Mn2NbO3(PO4) in Cm
functional: r2SCAN+U
size of the Nb NMR quadrupolar coupling CQ: 67.2 MHz
highest pure quadrupole resonance frequency of niobium: 10.3 MHz
electric field gradient (EFG) Vzz at phosphorus nuclei: 2.59 ×10²¹ V/m²
(Vxx − Vyy)/Vzz at the P site: 0.57

MnCuAu4 in P4/mmm
functional: r2SCAN
size of the Cu NMR quadrupolar coupling CQ: 1.00 MHz
highest pure quadrupole resonance frequency of copper: 0.500 MHz

orthorhombic CaCuO₃Sr in Imm2
functional: r2SCAN+U
size of the Ca NMR quadrupolar coupling CQ: 1.11 MHz
highest pure quadrupole resonance frequency of calcium: 0.235 MHz
electric field gradient (EFG) Vzz at copper nuclei: 0.71 ×10²¹ V/m²
(Vxx − Vyy)/Vzz at the Cu site: 0.51
size of the Cu NMR quadrupolar coupling CQ: 3.80 MHz
highest pure quadrupole resonance frequency of copper: 1.98 MHz

tetragonal GaVZn in P4/nmm
functional: r2SCAN
size of the Zn NMR quadrupolar coupling CQ: 17.5 MHz
highest pure quadrupole resonance frequency of zinc: 5.24 MHz
electric field gradient (EFG) Vzz at gallium nuclei: -4.29 ×10²¹ V/m²
(Vxx − Vyy)/Vzz at the Ga site: 0.00
size of the Ga NMR quadrupolar coupling CQ: 17.8 MHz
highest pure quadrupole resonance frequency of gallium: 8.88 MHz

Sr6ON2F3 in C2/m
functional: r2SCAN
size of the N NMR quadrupolar coupling CQ: 0.339 MHz
highest pure quadrupole resonance frequency of nitrogen: 0.317 MHz

perovskite CaO₃Ru
functional: r2SCAN
size of the Ru NMR quadrupolar coupling CQ: 25.8 MHz
highest pure quadrupole resonance frequency of ruthenium: 7.20 MHz

C18H10Ca2CuO14 in P-1
functional: r2SCAN+rVV10
size of the Cu NMR quadrupolar coupling CQ: 42.5 MHz
highest pure quadrupole resonance frequency of copper: 21.3 MHz

orthorhombic AgKS₂Zn in Cmme
functional: r2SCAN+rVV10
size of the S NMR quadrupolar coupling CQ: 4.71 MHz
highest pure quadrupole resonance frequency of sulfur: 2.47 MHz

trigonal Ba₃O₉ScTa₂ in P-3m1
functional: r2SCAN
size of the Ta NMR quadrupolar coupling CQ: 84.4 MHz
highest pure quadrupole resonance frequency of tantalum: 18.1 MHz

orthorhombic InPt₂Sr₂ in Immm
functional: r2SCAN
size of the In NMR quadrupolar coupling CQ: 308 MHz
highest pure quadrupole resonance frequency of indium: 50.7 MHz

orthorhombic CsLiNpSe₃ in Cmcm
functional: r2SCAN+rVV10
size of the Li NMR quadrupolar coupling CQ: 0.048 MHz
highest pure quadrupole resonance frequency of lithium: 0.027 MHz

orthorhombic CrO₄Ru in Cmmm
functional: r2SCAN+U
size of the Ru NMR quadrupolar coupling CQ: 55.0 MHz
highest pure quadrupole resonance frequency of ruthenium: 15.6 MHz